Computed values

an O_3≡Si• defect near the SiO₂/Si(001) interface (model 4) (3.8 Å into the amorphous SiO2 from interface 1, total charge +1, reaction: Si-H + H on an anion → bare Si + H2) was studied in r2SCAN (remark: one path at one site in one model; the bonds that change differ from those named; the same calculation in HSE06 missed its lab check), where its energy of the transition state relative to the neutral dangling bond alone, H2 in the gas and a hole at the valence edge of Si equals -0.13 eV and its energy of the final state relative to the neutral dangling bond alone, H2 in the gas and a hole at the valence edge of Si equals -0.91 eV.